DFT results

Within harmonic transition-state theory on RPBE//rev-vdW-DF2, the reaction Mo(HN(CH3)2)N* → MoN* + HN(CH3)2* on Mo/N-terminated β-Mo2N(001) is found to have a log10 k$_{b}$ (s⁻¹ per site, unit coverages) at 300 °C of 9.4.
Within harmonic transition-state theory on r²SCAN+rVV10//rev-vdW-DF2, Si$_{2}$H$_{6}$* dissociation to SiH$_{3}$SiH$_{2}$* and H* on N(CH$_{3}$)$_{2}$-precovered (3.7 nm⁻²), Si-terminated C54-TiSi$_{2}$(111) (periodic surface cell of 1.36 square nanometres) (remark: the same calculation in rev-vdW-DF2 missed its lab check on clean surfaces' barriers; the layer rearranges into a higher form than its reference, and a lower one may exist; the barrier may be far too high, as the top wasn't joined to the reactant; no saddle, as the path falls straight to the products) is found to have a log10 k$_{b}$ (s⁻¹ per site, unit coverages) at 300 °C of 1.7 and a common logarithm of the reaction probability per surface collision from the gas phase at 300 °C, layer blocking not included of -9.2.
the reaction HI* → H* + I* on Al-terminated θ-CuAl2(001) precovered with 13.7 O per nm² (periodic surface cell of 1.46 square nanometres) was studied in harmonic transition-state theory on r²SCAN+rVV10//rev-vdW-DF2 (remark: the same calculation in rev-vdW-DF2 missed its lab check on clean surfaces' barriers; the surface itself rearranges; the layer rearranges into a lower form than its reference; the layer has a lower arrangement that the search missed; the barrier may be far too high, as the path may not begin at the reactant's lowest pose; the saddle has no imaginary mode on a rigid slab; counts from the reactant's rearranged layer; the top may be too high, as its layer is in a higher form than the reactant's; may include a further rebuilding of the surface; the saddle is mainly another motion than the bond's breaking), where its log10 k$_{b}$ (s⁻¹ per site, unit coverages) at 300 °C equals -18.3.
the reaction SiHF3* → SiHF2* + F* on Si-terminated hexagonal MoSi2(10-11) was studied in harmonic transition-state theory on rev-vdW-DF2 (remark: this method missed its lab check on barriers; the surface itself rearranges; a pose with a barely broken bond is lower), where its log10 k$_{b}$ (s⁻¹ per site, unit coverages) at 300 °C equals 3.4.
Within harmonic transition-state theory on r²SCAN+rVV10//rev-vdW-DF2, TaCl$_{4}$_ads → TaCl$_{3}$_ads + Cl_ads on aluminum-terminated Al$_{3}$Ta(110) (remark: the same calculation in rev-vdW-DF2 missed its lab check on barriers) is found to have a log10 k$_{b}$ (s⁻¹ per site, unit coverages) at 300 °C of 8.7.
I abstraction from adsorbed SiI$_{3}$OC(CH$_{3}$)(CHC(CH$_{3}$)(O)), giving SiI$_{2}$OC(CH$_{3}$)(CHC(CH$_{3}$)(O))* + I*, on Co/Si-terminated CoSi(100) was studied in harmonic transition-state theory on r²SCAN+rVV10//rev-vdW-DF2 (remark: the same calculation in rev-vdW-DF2 missed its lab check on barriers; an adsorbate has partly split; the slab's lower magnetic state isn't used), where its log10 k$_{b}$ (s⁻¹ per site, unit coverages) at 300 °C equals -5.6.
the reaction HCOOH* → HCO* + OH* on Ru(0001) precovered with 1.3 PhEt per nm² (1.59 nm² cell, PhEt: ethylbenzene) was studied in harmonic transition-state theory on r²SCAN+rVV10//rev-vdW-DF2 (remark: the same calculation in rev-vdW-DF2 missed its lab check on clean surfaces' barriers; an adsorbed state may be short-lived), where its log10 k$_{b}$ (s⁻¹ per site, unit coverages) at 300 °C equals 4.0.
MoO(CH$_{3}$)Cl$_{2}$* + H* -> MoOCl$_{2}$* + CH$_{4}$* on Mo (110) was studied in harmonic transition-state theory on optB88-vdW//rev-vdW-DF2 (remark: the same calculation in rev-vdW-DF2 missed its lab check on barriers; a lower path, on which other bonds change too, may exist; the barrier may be far too high, as the path may not begin at the reactant's lowest pose; further bonds break past the saddle), where its log10 k$_{b}$ (s⁻¹ per site, unit coverages) at 300 °C equals -1.2.
the reaction IrCp(CO)2* + O* → IrCp(CO)* + CO2* on Ir(211) was studied in harmonic transition-state theory on rev-vdW-DF2 (remark: this method missed its lab check on barriers; a lower path, on which other bonds change too, may exist; only an estimate, as no saddle converged), where its log10 k$_{b}$ (s⁻¹ per site, unit coverages) at 300 °C equals 0.4.
the reaction SiH3SiH2* → SiH3* + SiH2* on Co/Si-terminated CoSi2(110) was studied in harmonic transition-state theory on rev-vdW-DF2 (remark: this method missed its lab check on barriers; the barrier may be far too high, as the path may not begin at the reactant's lowest pose; an earlier saddle may be higher), where its log10 k$_{b}$ (s⁻¹ per site, unit coverages) at 300 °C equals 7.7.
the fragmentation of adsorbed CHCC into CH and C2 adspecies on Si-terminated NbSi$_{2}$(10$\bar{1}$2) was studied in harmonic transition-state theory on rev-vdW-DF2 (remark: this method missed its lab check on barriers), where its log10 k$_{b}$ (s⁻¹ per site, unit coverages) at 300 °C equals 4.6.
the reaction CH2CH* → CH2C* + H* on Si-terminated PtSi(011) (axes b < a < c) was studied in harmonic transition-state theory on RPBE//rev-vdW-DF2 (remark: the surface itself rearranges), where its log10 k$_{b}$ (s⁻¹ per site, unit coverages) at 300 °C equals 3.1.